DFT results

non-crystalline Si₃N₄ with 4.3 surface NH₂ and 4.3 surface NH per square nanometer, reaction N-H* + B2H6 → N-B2H5* + H2, at a gas pressure of 10 Pa, in a 1.16 nm² simulation cell by transition-state theory on HSE06-D3(BJ)//r2SCAN+rVV10 (remark: r2SCAN+rVV10 missed its lab check on sticking probabilities; a higher saddle may lie on the way; its edge-sharing tetrahedra may be unusually reactive; one patch of a glass that a learned potential made; other bonds change too; the saddle may be that of another motion; the slab has a lower form; with estimated vibrations) → log10(r_net / s⁻¹) per site at 150 °C, competing reactions neglected -17.8, log10(r_net / s⁻¹) per site at 250 °C, competing reactions neglected -14.2, log10(r_net / s⁻¹) per site at 350 °C, competing reactions neglected -11.7, log10(r_net / s⁻¹) per site at 450 °C, competing reactions neglected -9.9
amorphous SiO₂ surface bearing 4.1 OH groups per nm², reaction O-H* + InMe3 → O-InMe2* + CH4 (InMe3 = trimethylindium) at a full inhibitor layer of (dimethylamino)trimethylsilane (bound by SiMe3(NMe2) + H* → SiC3H9* + C2H7N; 2.8 per nm²), at a gas pressure of 10 Pa, in a 1.45 nm² simulation cell by transition-state theory on r2SCAN+rVV10 (remark: not checked against measurements; one patch of a glass that a learned potential made; the slab has a lower form; with estimated vibrations) → log10(r_net / s⁻¹) per site at 150 °C, competing reactions neglected -9.7, log10(r_net / s⁻¹) per site at 250 °C, competing reactions neglected -8.4, log10(r_net / s⁻¹) per site at 350 °C, competing reactions neglected -7.5
amorphous Al₂O₃ surface bearing 7.2 OH groups per nm², reaction O-H* + MoO2Cl2 → O-MoO2Cl* + HCl at a full inhibitor layer of methanesulfonic acid (bound by MeSO3H + OH* → CH3SO3* + H2O; 3.6 per nm²), less one molecule per cell,, at a gas pressure of 10 Pa, in a 1.11 nm² simulation cell by transition-state theory on optB88-vdW//r2SCAN+rVV10 (remark: not checked against measurements; one patch of a glass that a learned potential made; the slab has a lower form; with estimated vibrations) → log10(r_net / s⁻¹) per site at 250 °C, competing reactions neglected -0.1, log10(r_net / s⁻¹) per site at 400 °C, competing reactions neglected -0.2, log10(r_net / s⁻¹) per site at 550 °C, competing reactions neglected -0.2
amorphous HfO2 with 6.7 OH per nm², reaction O-H* + HfI4 → O-HfI3* + HI at a full inhibitor layer of trimethoxy(propyl)silane (bound by Si(nPr)(OMe)3 + H* → SiC5H13O2* + CH4O; 2.5 per nm²), 1.19 nm² cell, gas at 10 Pa by transition-state theory on ωB97M-V//r2SCAN+rVV10 (remark: not checked against measurements; an unconfirmed saddle; one patch of a glass that a learned potential made; the separated products may be too high; with estimated vibrations) → log10(r_net / s⁻¹) per site at 150 °C, competing reactions neglected 2.6, log10(r_net / s⁻¹) per site at 250 °C, competing reactions neglected 1.7, log10(r_net / s⁻¹) per site at 350 °C, competing reactions neglected 1.1
bare TiN(100), reaction [C2H5O]* + RuCp2 → C5H5* + [C2H5O]Ru(C5H5) (RuCp2 = bis(cyclopentadienyl)ruthenium) at a full inhibitor layer of ethanol (bound by EtOH → C2H5O* + ½ H2; 6.7 per nm²), less one molecule per cell,, 1.78 nm² cell, gas at 10 Pa by transition-state theory on rev-vdW-DF2//r2SCAN+rVV10 (remark: not checked against measurements; a lower path may exist; from a constrained structure, not a true saddle; its electronic state is in doubt; the final products' energy is unknown; with estimated vibrations) → log10(r_net / s⁻¹) per site at 150 °C, competing reactions neglected -49.8, log10(r_net / s⁻¹) per site at 250 °C, competing reactions neglected -40.2, log10(r_net / s⁻¹) per site at 350 °C, competing reactions neglected -33.7
Ru (0001), bare, reaction Mo(cht)(CO)3 → Mo(cht)(CO)2* + CO* (Mo(cht)(CO)3 = tricarbonyl(cycloheptatriene)molybdenum), at a gas pressure of 10 Pa, in a 1.01 nm² simulation cell by transition-state theory on r2SCAN+rVV10 (remark: this method missed its lab check on sticking probabilities; a higher saddle may lie on the way; a lower path may exist; the adsorbed molecule has a nearly broken bond; the product can fall back, so it assumes a further step that takes 1 s) → log10(r_net / s⁻¹) per site at 150 °C, competing reactions neglected -2.0, log10(r_net / s⁻¹) per site at 250 °C, competing reactions neglected -1.5, log10(r_net / s⁻¹) per site at 350 °C, competing reactions neglected -1.1, log10(r_net / s⁻¹) per site at 450 °C, competing reactions neglected -0.8
Si(110) slab with one H adsorbed on each Si atom of the top layer, reaction Si-H* + SiH4 → Si-SiH3* + H2, at a gas pressure of 10 Pa, in a 1.25 nm² simulation cell by transition-state theory on rev-vdW-DF2//r2SCAN+rVV10 (remark: this method missed its lab check on sticking probabilities; a lower path may exist) → log10(r_net / s⁻¹) per site at 150 °C, competing reactions neglected -25.6, log10(r_net / s⁻¹) per site at 250 °C, competing reactions neglected -20.2, log10(r_net / s⁻¹) per site at 350 °C, competing reactions neglected -16.5, log10(r_net / s⁻¹) per site at 450 °C, competing reactions neglected -13.8
bare Mo(110), reaction Hf(NMe2)4 → C8H23HfN4* + H* (by C-H scission; Hf(NMe2)4 = tetrakis(dimethylamido)hafnium) at a full inhibitor layer of aniline (bound by aniline → C6H6N* + ½ H2; 2.6 per nm²), 1.54 nm² cell, gas at 10 Pa by transition-state theory on r2SCAN+rVV10 (remark: not checked against measurements; a product has no bond to the surface, and might desorb; assumes that the H is carried off; with estimated vibrations) → log10(r_net / s⁻¹) per site at 150 °C, competing reactions neglected -14.2, log10(r_net / s⁻¹) per site at 250 °C, competing reactions neglected -12.7, log10(r_net / s⁻¹) per site at 350 °C, competing reactions neglected -11.6
Si0.5Ge0.5(100), with OH on each dimer's Si and H on its Ge, on alternate sides of the row, reaction Ge-H* + BuSH → Ge-SBu* + H2 (BuSH = butanethiol), at a gas pressure of 10 Pa, in a 1.22 nm² simulation cell by transition-state theory on rev-vdW-DF2//r2SCAN+rVV10 (remark: this method missed its lab check on sticking probabilities; one random arrangement of the alloy; with estimated vibrations) → log10(r_net / s⁻¹) per site at 150 °C, competing reactions neglected -11.5, log10(r_net / s⁻¹) per site at 250 °C, competing reactions neglected -9.5, log10(r_net / s⁻¹) per site at 350 °C, competing reactions neglected -8.1, log10(r_net / s⁻¹) per site at 450 °C, competing reactions neglected -7.1
W (110), bare, reaction MoCl5 → MoCl4* + Cl* at a full inhibitor layer of 1,2-ethanedithiol (bound by ethanedithiol → C2H4* + 2 S* + H2; 2.0 per nm²), less one molecule per cell,, at a gas pressure of 10 Pa, in a 1.48 nm² simulation cell by transition-state theory on optB88-vdW//r2SCAN+rVV10 (remark: not checked against measurements; the inhibitors move aside, over an unknown barrier; with estimated vibrations) → log10(r_net / s⁻¹) per site at 250 °C, competing reactions neglected 4.1, log10(r_net / s⁻¹) per site at 400 °C, competing reactions neglected 4.1, log10(r_net / s⁻¹) per site at 550 °C, competing reactions neglected 4.0
Cu (111), bare, reaction PhPO3H2 → C6H6O3P* + H* (by C-H scission; PhPO3H2 = phenylphosphonic acid), at a gas pressure of 10 Pa, in a 0.88 nm² simulation cell by transition-state theory on optB88-vdW//r2SCAN+rVV10 (remark: r2SCAN+rVV10 missed its lab check on sticking probabilities; assumes that the H is carried off; with estimated vibrations) → log10(r_net / s⁻¹) per site at 150 °C, competing reactions neglected -8.8, log10(r_net / s⁻¹) per site at 250 °C, competing reactions neglected -7.0, log10(r_net / s⁻¹) per site at 350 °C, competing reactions neglected -6.0, log10(r_net / s⁻¹) per site at 450 °C, competing reactions neglected -5.3
amorphous MoO₃ slab with a surface OH density of 4.1 per nm², modeling the native oxide on molybdenum, reaction O-[C3H9Si]* + HfCl4 → O-HfCl3* + [C3H9Si]Cl at a full inhibitor layer of (dimethylamino)trimethylsilane (bound by SiMe3(NMe2) + H* → SiC3H9* + C2H7N; 2.7 per nm²), less one molecule per cell,, at a gas pressure of 10 Pa, in a 1.46 nm² simulation cell by transition-state theory on HSE06-D3(BJ)//r2SCAN+rVV10 (remark: not checked against measurements; one patch of a glass that a learned potential made; with estimated vibrations) → log10(r_net / s⁻¹) per site at 150 °C, competing reactions neglected -8.2, log10(r_net / s⁻¹) per site at 250 °C, competing reactions neglected -6.5, log10(r_net / s⁻¹) per site at 350 °C, competing reactions neglected -5.5
m-ZrO₂(-111) hydroxylated with 4.5 bridging OH nm⁻², reaction O-[C4H12NSi]* + Zr(NMe2)4 → O-Zr(NMe2)3* + [C4H12NSi]NMe2* (Zr(NMe2)4 = tetrakis(dimethylamido)zirconium) at a full inhibitor layer of bis(dimethylamino)dimethylsilane (bound by SiMe2(NMe2)2 + H* → SiC4H12N* + C2H7N; 2.3 per nm²), less one molecule per cell,, at a gas pressure of 10 Pa, in a 1.33 nm² simulation cell by transition-state theory on rev-vdW-DF2//r2SCAN+rVV10 (remark: not checked against measurements; an unconfirmed saddle; other bonds change too; the product can fall back, so it assumes a further step that takes 1 s; with estimated vibrations) → log10(r_net / s⁻¹) per site at 150 °C, competing reactions neglected -35.6, log10(r_net / s⁻¹) per site at 250 °C, competing reactions neglected -30.4, log10(r_net / s⁻¹) per site at 350 °C, competing reactions neglected -27.3
Co (0001), bare, reaction HfCl4 → HfCl4* (between the inhibitors) at a full inhibitor layer of (dimethylamino)trimethylsilane (bound by SiMe3(NMe2) → SiC5H14N* + ½ H2; 2.0 per nm²), at a gas pressure of 10 Pa, in a 1.47 nm² simulation cell by transition-state theory on optB88-vdW//r2SCAN+rVV10 (remark: not checked against measurements; from a constrained structure, not a true saddle; the inhibitors move aside, over an unknown barrier; the product can fall back, so it assumes a further step that takes 1 s; the top may be a constrained point on the way into the layer; with estimated vibrations) → log10(r_net / s⁻¹) per site at 150 °C, competing reactions neglected 4.2, log10(r_net / s⁻¹) per site at 250 °C, competing reactions neglected 3.7, log10(r_net / s⁻¹) per site at 350 °C, competing reactions neglected 1.1
Cu2O(100) with 5.6 bridging OH per nm² (a model of copper's native oxide), reaction Hf(NMe2)4 → Hf(NMe2)3* + NMe2* (Hf(NMe2)4 = tetrakis(dimethylamido)hafnium) at a full inhibitor layer of 3-hexyne (bound by hexyne + H* → C6H11*; 2.8 per nm²), less one molecule per cell,, 1.43 nm² cell, gas at 10 Pa by transition-state theory on rev-vdW-DF2//r2SCAN+rVV10 (remark: not checked against measurements; a product has no bond to the surface, and might desorb; an unconfirmed saddle; the product can fall back, so it assumes a further step that takes 1 s; with estimated vibrations) → log10(r_net / s⁻¹) per site at 150 °C, competing reactions neglected -13.3, log10(r_net / s⁻¹) per site at 250 °C, competing reactions neglected -14.3, log10(r_net / s⁻¹) per site at 350 °C, competing reactions neglected -15.2
amorphous TiO2 with 4.1 OH per nm², carrying the product of O-H* + Ru(EtCp)2 → O-Ru(EtCp)* + EtCpH, reaction Ru(EtCp)* + H2 → RuH* + EtCpH, 1.46 nm² cell, gas at 10 Pa by transition-state theory on HSE06-D3(BJ)//r2SCAN+rVV10 (remark: not checked against measurements; a lower path may exist; includes a rearrangement of the surface; one patch of a glass that a learned potential made; other bonds change too; the adsorbed molecule has a nearly broken bond; the saddle may be that of another motion; with estimated vibrations) → log10(r_net / s⁻¹) per site at 150 °C, competing reactions neglected -41.4, log10(r_net / s⁻¹) per site at 250 °C, competing reactions neglected -33.1, log10(r_net / s⁻¹) per site at 350 °C, competing reactions neglected -27.4, log10(r_net / s⁻¹) per site at 450 °C, competing reactions neglected -23.2